We ran DFT (PBEsol) on IrFe3Ru5 in Imm2 and found that its electronic density of states near the Fermi level (within about 0.4 eV) is 1.134 states/eV per atom, its spin polarisation near the Fermi level is -13.61 %, its largest atomic spin magnetic moment is 1.856 μ_B and its mixing enthalpy with respect to I4/mmm IrRu8 and I4/mmm IrFe8 is 19.53 meV/atom.

We ran r2SCAN meta-GGA on a neutral Ga_Ti center (next to 10 Ga and 2 Ti) in Ti3Ga5 in Pmmm (32-atom cell) and found that its electronic density of states near the Fermi level (within about 0.4 eV) is 0.458 states/eV per atom.

When a Zr_W center (11-fold site) in WAl3 in C2/m (12.5% Zr) is calculated with DFT (PBEsol), the electronic density of states near the Fermi level (within about 0.4 eV) is 0.297 states/eV per atom.

We ran r2SCAN meta-GGA on a neutral V_In center in Ti3Rh2In3 in P-62m (24-atom cell) and found that its electronic density of states near the Fermi level (within about 0.4 eV) is 0.681 states/eV per atom.

We ran mBEEF on a neutral Al-on-Ir antisite in IrCoNi2Al4 in I4mm (32-atom cell) and found that its electronic density of states near the Fermi level (within about 0.4 eV) is 0.458 states/eV per atom.

We ran HSE06 hybrid DFT on a neutral V_Zn center in Pt5ZnAl2 in Cmmm (32-atom cell) and found that its electronic density of states near the Fermi level (within about 0.4 eV) is 0.259 states/eV per atom.

We ran N12-SX on Ba3Al5 in P63/mmc and found that its electronic density of states near the Fermi level (within about 0.4 eV) is 0.340 states/eV per atom.

When TiPt4Se5Te5 in P3m1 is calculated with rVV10, the electronic density of states near the Fermi level (within about 0.4 eV) is 0.457 states/eV per atom, the spin polarisation near the Fermi level is 8.72 % and the largest atomic spin magnetic moment is 0.197 μ_B.

When Ti12Al4C7P in P-6m2 (far pair) is calculated with OFR2, the electronic density of states near the Fermi level (within about 0.4 eV) is 0.340 states/eV per atom.

We ran r2SCAN meta-GGA on a Ca_Cu center in Cu2Al3 in P-3m1 (1 in 12) and found that its electronic density of states near the Fermi level (within about 0.4 eV) is 0.271 states/eV per atom.

When a Li_Cu center in L12 PdCu3 in Pm-3m (16.7% Li) is calculated with DFT (PBEsol), the electronic density of states near the Fermi level (within about 0.4 eV) is 0.310 states/eV per atom.

We ran r2SCAN meta-GGA on Hf2NiP in P21/m and found that its electronic density of states near the Fermi level (within about 0.4 eV) is 0.569 states/eV per atom.

When Bi3S4 in C2/m is calculated with DFT-LDA, the electronic density of states near the Fermi level (within about 0.4 eV) is 0.284 states/eV per atom.

When a P_B center in Co2B in I4/mcm (25% P) is calculated with DFT (PBEsol), the electronic density of states near the Fermi level (within about 0.4 eV) is 1.058 states/eV per atom, the spin polarisation near the Fermi level is -42.58 %, the total spin moment per cell is 6.212 μ_B and the largest atomic spin magnetic moment is 0.821 μ_B.

We ran optPBE-vdW on a Co_Fe center (site 1 of 4) in Fe7PtNi6 in P4/mmm (14.3% Co) and found that its electronic density of states near the Fermi level (within about 0.4 eV) is 0.875 states/eV per atom, its spin polarisation near the Fermi level is -42.60 %, its total spin moment per cell is 21.18 μ_B and its largest atomic spin magnetic moment is 2.579 μ_B.

When Cu substituting for Fe (16-fold site) in HfFe5 in F-43m (1 in 20) is calculated with HSE06 hybrid DFT, the electronic density of states near the Fermi level (within about 0.4 eV) is 0.420 states/eV per atom, the spin polarisation near the Fermi level is -24.90 %, the total spin moment per cell is 46.83 μ_B and the largest atomic spin magnetic moment is 3.188 μ_B.

When W2VMoS2Te5Se in P1 is calculated with DFT-LDA, the electronic density of states near the Fermi level (within about 0.4 eV) is 0.441 states/eV per atom.

We ran r2SCAN meta-GGA on YPt9Ga2 in P4/mmm and found that its electronic density of states near the Fermi level (within about 0.4 eV) is 0.546 states/eV per atom.

We ran AM05 on Zr3Ti3Ir2 in R32 and found that its electronic density of states near the Fermi level (within about 0.4 eV) is 1.225 states/eV per atom.

When a Pb_Ca center (13-fold site) in Ca4In2O in I41/amd (1 in 16) is calculated with HSE06 hybrid DFT, the electronic density of states near the Fermi level (within about 0.4 eV) is 0.274 states/eV per atom.

When HfSn2S2Te4 in Cm is calculated with r2SCAN+D3(BJ), the electronic density of states near the Fermi level (within about 0.4 eV) is 0.405 states/eV per atom.

We ran AM05 on an Au_Pt center in Y2Pt in Pnma (1 in 8) and found that its electronic density of states near the Fermi level (within about 0.4 eV) is 0.949 states/eV per atom.

When a neutral Ca-on-In antisite in Ca5InSi2 in Fmmm (32-atom cell) is calculated with r2SCAN meta-GGA, the electronic density of states near the Fermi level (within about 0.4 eV) is 0.486 states/eV per atom.

We ran HSE06 hybrid DFT on PtAu4Ag in Cmc21 and found that its electronic density of states near the Fermi level (within about 0.4 eV) is 0.278 states/eV per atom.

We ran BEEF-vdW on a Ta_W center (site 1 of 2) in W4MoC5 in P-6m2 (1 in 16) and found that its electronic density of states near the Fermi level (within about 0.4 eV) is 0.210 states/eV per atom.

We ran HISS on a neutral V_Pt center (site 1 of 3) in Sr2Pt4Ga3Sn in P-4m2 (30-atom cell) and found that its electronic density of states near the Fermi level (within about 0.4 eV) is 0.341 states/eV per atom.

We ran vdW-DF3-opt1 on a Br_Se center (site 1 of 3) in La8As3Se5 in R-3m (1 in 10) and found that its electronic density of states near the Fermi level (within about 0.4 eV) is 0.493 states/eV per atom.

When Nb substituting for Hf in HfZr3WC5 in R3m (1 in 4) is calculated with optPBE-vdW (remark: doubtful: the cells may differ in a second way, such as a distortion that only some of them made, so their differences needn't come from the stated change), the electronic density of states near the Fermi level (within about 0.4 eV) is 0.222 states/eV per atom.

We ran r2SCAN meta-GGA on a neutral V_In center in Ca3Mg3In2 in P-62m (24-atom cell) and found that its electronic density of states near the Fermi level (within about 0.4 eV) is 0.661 states/eV per atom.

When CdI2-type TiTe2 is calculated with mBEEF, the electronic density of states near the Fermi level (within about 0.4 eV) is 0.455 states/eV per atom.

When a Nb_V center in MgV2O4 in I41/amd (1 in 8) is calculated with DFT (PBEsol), the electronic density of states near the Fermi level (within about 0.4 eV) is 0.530 states/eV per atom, the spin polarisation near the Fermi level is 5.79 %, the total spin moment per cell is 1.722 μ_B and the largest atomic spin magnetic moment is 1.662 μ_B.

We ran DFT-LDA on Cu5NiSb2 in I4/mmm and found that its electronic density of states near the Fermi level (within about 0.4 eV) is 0.396 states/eV per atom.